Simulation summary

crystal, space group, system, theory, remark, result
low-density a-InGaZnO4 (ρ = 5.53 g/cm³), -, "O atom (neighbours Ga at 1.85 Å (which has 4 O), Ga at 1.88 Å (4 O), Ga at 1.93 Å (4 O)), quenched sample no. 3, free of defects, convolved with a 1 eV broadening function, energies calibrated on the observed peak of ZnO", r2SCAN with half a core hole, such values missed their lab check; a learned potential made the glass, X-ray absorption onset E_onset at the O K edge (0.25 Mb criterion) 532.77 eV; intensity-weighted mean energy of the O K-edge absorption (528–548 eV) 539.43 eV; energy of the 1st of 3 peaks in the oxygen K-edge X-ray absorption spectrum 534.3 eV; hν at the 2nd of 3 O K-edge absorption maxima 536.8 eV; O K-edge XANES peak position (peak 3 of 3) 539.3 eV
the reaction chain-C6* → CCCCC* + C* on Ir(111), -, chain-C6: a chain of bare carbon atoms, harmonic transition-state theory on r2SCAN+rVV10//rev-vdW-DF2, the same calculation in rev-vdW-DF2 missed its lab check on barriers, "log₁₀ of the forward rate constant k_f (s⁻¹) at 200 °C -1.5; log₁₀ of the forward rate constant k_f (s⁻¹) at 300 °C 1.1; log₁₀ of the forward rate constant k_f (s⁻¹) at 400 °C 2.9; log10 of the reverse rate constant in s⁻¹ at 300 °C, per site at unit coverages -0.8"
5-atom Nb nanocluster on ML h-BN, -, "most stable configuration found, no reaction with the surface", rev-vdW-DF2, the same calculation in r2SCAN+rVV10 missed its lab check; the program warned about an electronic state, E_b/n relative to isolated gas-phase atoms (positive = bound) 4.56 eV
polar Pca2₁ phase of ZrO2 with 6.25 cat.% Al and compensating vacancies on 1.56% of O sites, -, "(001) film with ε_xx = ε_yy = -2% in the film plane, one Zr30Al2O63 SQS supercell, homogeneous reversal via space group Pbcm, O atoms traversing the cation planes", r²SCAN, the same calculation in r2SCAN+rVV10 missed its lab check; real films switch at far lower fields, "forward intrinsic coercive field (maximum-slope estimate from the switching path) 16.0 MV/cm; intrinsic coercive field from max. dE/dP along the path, backward switching 12.4 MV/cm"
copper, Fm-3m, "interstitial H-H pair, 108-site supercell, pair separation 3.59 Å, 1 common host neighbor, each H coordinated by 6 Cu", r²SCAN, -, V_rel(pair) − ΣV_rel(isolated defects) 0.1 Å³; maximum host-atom displacement 0.05 Å; q_Bader(H) -0.28 e; minimum H-Cu distance 1.80 Å
monoclinic gallium oxide, -, "Cr dopant on a Ga site, charge 0, spin 3/2, on the Ga site with 6 O at a mean 2.00 Å, about Cs symmetry, nucleus: Ga with 6 O at 1.94 to 2.08 Å, 3.08 Å from the atom with the most spin, mean of 2 alike", DD-PBE0 on HSE06 geometries, the isotropic part lacks core polarization, isotropic hf interaction constant a of ⁶⁹Ga 15.3 MHz; axial hyperfine coupling constant b of ⁶⁹Ga (with A∥ = a + 2b) 0.86 MHz
amorphous oxide with a metal composition of In:Ga:Zn = 2:2:1, -, "O atom (bonded to 1 In, 1 Ga and 1 Zn; 3.74 Å from the defect) at interstitial H (charge -1; as a hydroxyl; nearest metals Ga at 2.4 Å, In at 2.4 Å, Zn at 2.5 Å, Zn at 2.7 Å and In at 3.1 Å)", LAK on r2SCAN geometries, "such values missed their lab check; a learned potential made the glass; metals trap two of the electrons, and in HSE06 such forms are almost never as stable as charge +1; includes a lasting rearrangement of the glass", nuclear quadrupole coupling constant C_Q of ¹⁷O 5.54 MHz
2H-molybdenum ditelluride, P6_3/mmc, B dopant on a Te site, HSE06, -, charge-state transition level (0/-) referenced to the VBM 0.36 eV; charge-state transition level (0/-) under the CBM 0.85 eV
gas-phase reaction Ca(Me-amd)2 + H2O → Ca(OH)(Me-amd) + HMe-amd, -, "Me-amd: N,N'-dimethylacetamidinato", PBE0-D3(BJ), -, transition-state imaginary wavenumber (magnitude) 491 cm^-1; transition-state O-H bond length (bond being broken) 1.155 Å; transition-state Ca-N bond length (bond being broken) 2.762 Å; N-H distance of the forming bond at the TS 1.339 Å; Ca-O distance of the forming bond at the TS 2.252 Å
amorphous oxide of In and Ga in the atomic ratio 1:5, -, "Ga atom (neighbours O at 1.89, 1.92, 2.01 and 2.08 Å; H at 1.53 Å; nearest metal Ga at 2.77 Å; 1.53 Å from the defect) at an O vacancy holding two H (charge 0; as two H on metals; the missing O was bonded to 3 Ga; nearest metals Ga at 2.0 Å, Ga at 2.0 Å, Ga at 2.5 Å, Ga at 3.2 Å and Ga at 3.6 Å)", r2SCAN ΔSCF, not checked against measurements; a learned potential made the glass, Ga 2p core-level binding energy shift relative to the Ga average in the defect-free film -0.63 eV
asymmetric 67° (-4 7 -1)/(1 -6 13) interface in a bicrystal of C11b MoSi2, -, -, PBEsol + Landauer transport, "the same calculation in r2SCAN missed its lab check on pure metals' clean boundaries; a form of nearly equal energy has another resistance; sensitive to the cell, as the crystal has few channels", areal resistance 47.0 fΩ m²; 1 − T̄ for electrons incident from the (-4 7 -1) grain (T̄ = mean transmission probability) 85.0 %; 1 − T̄ for electrons incident from the (1 -6 13) grain (T̄ = mean transmission probability) 87.9 %; Landauer conductance divided by cross-sectional area 0.01840 ×10¹⁵ S/m²
Zr (single atom) / free-standing pristine 1L 1T-SnS2, -, -, r2SCAN+rVV10, not checked against measurements; a trap on the path costs more to leave; assumes that the spin changes freely, penetration barrier through the sheet from the landing site 1.54 eV
gaseous IrO2⁺, -, cation of: iridium dioxide, ωB97M-V//ωB97X-D3(BJ), -, ground-state multiplicity 1
"cubic (zinc-blende) ZnS(110) with H2S adsorbed two-thirds molecularly and one-third dissociatively as SH and H, at one molecule per surface Zn site", -, "band of the S-H stretch of SH2 bonded to Zn (the 4th highest in wavenumber of 6 such; one mode per cell), slab model with a cell area of 1.2 nm²", r2SCAN+rVV10, -, ⟨d⟩ of the stretching bonds 1.371 Å; Cartesian interatomic force constant along the bond 19.7 eV/Å²
otherwise H-covered Si(110), -, "gain peak (mostly the Si-H stretch of SiH bonded to three Si) in the infrared difference spectrum (after less before, reacting groups only, field normal to the surface, 20 cm-1 line width) of the step NH3(g) → NH2* + H* (at two bonded surface atoms (bare Si and bare Si)), 1.3 nm² cell", r2SCAN+rVV10, "not checked against measurements; this method's intensities are noisy on Si and Ge, and weak ones by twofold or more; the product may have lower forms", "IR band strength gained per cell, quoted for a single line with the same peak height 9.0 km/mol"
Ta(NH3)Br3* dissociation to Ta(NH3)Br2* + Br* over ε-TaN(10-11) with N termination, -, -, rev-vdW-DF2, -, "breaking Ta-Br bond distance at the TS 3.39 Å; ν_imag of the transition state (magnitude, slab frozen) 67 cm^-1; net adsorbate charge at the transition state from Bader analysis -0.19 e; ZPVE correction to the forward barrier height -0.02 eV"